First-principles data

We ran r2SCAN on CoPa<sub>2</sub>S<sub>6</sub> (P2<sub>1</sub>/c) and found that its E<sub>f</sub> is -1.5 eV per atom.
When Mg<sub>3</sub>IrGa<sub>3</sub> (C2/m) is calculated with r2SCAN, the E<sub>f</sub> is -0.3 eV per atom.